- LuH2S2Cl [P21/m]: PBEsol mean atomic volume 17.2 Å³/atom
- BeGeN2 [I-42d]: r²SCAN mean atomic volume 9.2 Å³/atom
- Sr$_2$NiCuSb$_2$ [P$\bar{6}$m2], +2.4% biaxial strain in the (0001) plane: MACE-MPA-0 (machine-learned potential) mean atomic volume 26.7 Å³/atom
- Ti$_{10}$PbSi [C2/m]: PBEsol (remark: doubtful: it relaxed to a cell whose proportions differ from the given one's by over 8%) mean atomic volume 16.6 Å³/atom
- Pd$_6$In$_3$Hf$_2$Ga [Cmmm]: PBEsol mean atomic volume 17.0 Å³/atom
- Lu4Te5S [Pm]: vdW-DF2 mean atomic volume 35.0 Å³/atom
- La$_3$PS$_2$ [C2/m]: HSEsol mean atomic volume 25.3 Å³/atom
- Pb$_4$SnS$_3$Se$_2$ [I4mm]: r²SCAN mean atomic volume 27.6 Å³/atom
- CaCo$_2$Si$_2$ [I4/mmm], +1% uniaxial strain along [110]: BEEF-vdW mean atomic volume 15.1 Å³/atom
- PtCu$_2$Sn$_2$ [P$\bar{6}$m2]: PBEsol mean atomic volume 18.0 Å³/atom
- Hf$_3$Si$_2$ [P4/mbm], +1% biaxial strain in the (001) plane: r²SCAN mean atomic volume 18.1 Å³/atom
- Ru2Al3 [I4/mmm], +1% uniaxial strain along [100]: HSE06 mean atomic volume 13.5 Å³/atom
- In$_4$SbN$_3$ [Pm$\bar{3}$m]: r²SCAN mean atomic volume 17.3 Å³/atom
- Ca$_2$Rh$_3$P [R$\bar{3}$m]: HSE06 mean atomic volume 16.6 Å³/atom
- K2CdSnS4 [C2], +1.6% uniaxial strain along [010]: SevenNet-l3i5 (machine-learned potential) mean atomic volume 30.1 Å³/atom
- GeTiO$_3$ [R$\bar{3}$]: r²SCAN mean atomic volume 14.4 Å³/atom